Crystal, Symmetry, Theory, Remark, ΔEf [eV per atom], expt.
ZrSnTe4, I-4, DFT (r2SCAN), -, -0.41, -
W2SnS3Se3, Cm, DFT (LDA), doubtful: it includes the strain energy of another functional's geometry, -0.46, -
tetragonal intermetallic Zr2HfGa5, I4mm, DFT (PBEsol), -, -0.53, -
tetragonal Rb2Cd2H4ClF, I4/mmm, hybrid DFT (HSE06), doubtful: it includes the strain energy of another functional's geometry, -0.67, -
hexagonal intermetallic MgPrZn, P-62m, PET-OMat-S (machine-learned potential), -, -0.27, -
half-Heusler LiMgAs, -, DFT (r2SCAN), -, -0.91, -
tetragonal zinc orthosilicate, I-42d, MS-B86bl, doubtful: it includes the strain energy of another functional's geometry, -1.88, "Zn2SiO4 (willemite, R-3): formation enthalpy -1636.5 kJ/mol, or -2.423 eV/atom (298 K)"
tetragonal intermetallic Nb2Pt3, I4/mmm, DFT (PBEsol), -, -0.55, -
monoclinic ordered Cd0.6Hg0.4Se0.6Te0.4, Cm, N12, -, -0.34, -
tetragonal intermetallic SrCa2Cd, P4mm, BLYP, -, -0.24, -
PtCu2Al, F-43m, vdW-DF3-opt1, -, -0.45, -
YPdZn4, R3m, r2SCAN-L, -, -0.38, -
orthorhombic Sn2HfSiO8, Cmmm, rMS-RPBEl, doubtful: it includes the strain energy of another functional's geometry, -2.11, -
tetragonal barium aluminum sulfide, I422, PET-OMAD-S (machine-learned potential), -, -1.49, -
tetragonal intermetallic LaScOs, P4/nmm, DFT (r2SCAN), -, -0.29, -
InGaPAs, P3m1, WC, -, -0.25, -